[optB88-vdW] rocksaline MoMgN2, -3% (10-10) biaxial strain: E(ε) − E(0) = 34.02 meV per atom, ⟨σ∥⟩ (tension positive) = -19.18 GPa
[MACE-MPA-0 (machine-learned potential)] orthorhombic Cu5Au3 in Cmmm, no. 65, -1.2% (001) biaxial strain: E(ε) − E(0) = 1.639 meV per atom, ⟨σ∥⟩ (tension positive) = -1.572 GPa
[DFT-r2SCAN] rhombohedral aluminum carbide in R-3m, no. 166, uniaxially strained by -1.5% along [1-100]: E(ε) − E(0) = 2.488 meV per atom, uniaxial stress (tension positive) = -4.701 GPa
[DFT (LDA)] BaSi2 in P4332, +1% biaxial strain in the (111) plane: E(ε) − E(0) = 2.075 meV per atom, ⟨σ∥⟩ (tension positive) = 1.353 GPa
[DFT-PBEsol] tetragonal Hg2Cd2MgSe5 in I-4m2, no. 119, uniaxially strained by -1.2% along [110]: E(ε) − E(0) = 0.297 meV per atom, uniaxial stress (tension positive) = -0.278 GPa
[DFT-r2SCAN] LN-type zinc metastannate, uniaxial [1-100] strain of +4.5%, laterally clamped: E(ε) − E(0) = 21.91 meV per atom, uniaxial stress (tension positive) = 13.26 GPa
[CHGNet 0.3.0 (machine-learned potential)] tetragonal Ca6La3SrBa2 in I4mm, no. 107, +1.5% (110) biaxial strain: E(ε) − E(0) = 0.820 meV per atom, ⟨σ∥⟩ (tension positive) = 0.200 GPa
[DFT-r2SCAN] trigonal Al3PAs2 in P3m1, no. 156, uniaxially strained by +1% along [1-100]: E(ε) − E(0) = 0.851 meV per atom, uniaxial stress (tension positive) = 1.245 GPa
[vdW-DF3-opt1] K2NiF4-type dicalcium silicate in I4/mmm, no. 139, +4.5% [001]/[100] shear strain: E(ε) − E(0) = 7.076 meV per atom, τ = 4.755 GPa
[optPBE-vdW] tetradymite-type Sb2SeTe2 in R-3m, +6.75% shear strain between [1-100] and [0001]: E(ε) − E(0) = 4.459 meV per atom, τ = 0.483 GPa
[DFT-r2SCAN] monoclinic PbSnAg2Br6 in Cm, no. 8, -1% (001) biaxial strain: E(ε) − E(0) = 0.454 meV per atom, ⟨σ∥⟩ (tension positive) = -0.204 GPa
[DFT-r2SCAN] orthorhombic ZnSr2O3 in Pnma, no. 62, +2% (100) biaxial strain: E(ε) − E(0) = 5.375 meV per atom, ⟨σ∥⟩ (tension positive) = 2.834 GPa